A substitutional iron impurity at the tin site (FeSn) in 1T-SnSe₂ (P3̄m1) (doped at 1 in 9, biaxially strained by -1% in the (0001) plane) was studied in rev-vdW-DF2 (remark: doubtful: the moment doesn't fit the electron count, so bands are partly filled on this k-mesh), where its total magnetic moment per cell equals 1 Bohr magnetons and its largest local spin magnetic moment μ_spin equals 0.985 Bohr magnetons.
Within DFT (PBE), a neutral Li vacancy (2-fold site) in Li3N (P6/mmm) (under +1% of biaxial strain in the (0001) plane, 32-atom cell) is found to have a total magnetic moment per cell of 1 Bohr magnetons and a largest local spin magnetic moment μ_spin of 0.312 Bohr magnetons.
Within r2SCAN+rVV10, Ga substituting for Zn in Zn3Al2S6 (R3) (1 in 9) is found to have a total magnetic moment per cell of 1 Bohr magnetons and a largest local spin magnetic moment μ_spin of 0.293 Bohr magnetons.
Within DFT-LDA, a substitutional oxygen impurity at the chlorine site (OCl) (3-fold site) in PbCl2-type SnCl₂ (1 in every 16 substituted) is found to have a total magnetic moment per cell of 1 Bohr magnetons and a largest local spin magnetic moment μ_spin of 0.317 Bohr magnetons.
A substitutional vanadium impurity at the hafnium site (next to 4 S and 2 Se) in Hf₃ZrS₅Se₃ (Cm) (1 in every 6 substituted) was studied in PBE+D3(BJ), where its total magnetic moment per cell equals 1.002 Bohr magnetons and its largest local spin magnetic moment μ_spin equals 1.085 Bohr magnetons.
Within PBEsol+D3(BJ), C substituting for N in CsLaNF (R3m) (1 in 7) is found to have a total magnetic moment per cell of 0.999 Bohr magnetons and a largest local spin magnetic moment μ_spin of 0.337 Bohr magnetons.
Within DFT (PBEsol), the neutral potassium vacancy (VK) in KNaI₂ (R3̄m) (supercell size: 28 atoms) (remark: doubtful: the moment doesn't fit the electron count, so bands are partly filled on this k-mesh) is found to have a total magnetic moment per cell of 0.831 Bohr magnetons and a largest local spin magnetic moment μ_spin of 0.064 Bohr magnetons.
A substitutional arsenic impurity at the selenium site (AsSe) (site 1 of 4) in Ga₂Se₂S (P1) (25% As doping) was studied in DFT (PBE) (remark: doubtful), where its total magnetic moment per cell equals 0.089 Bohr magnetons and its largest local spin magnetic moment μ_spin equals 0.015 Bohr magnetons.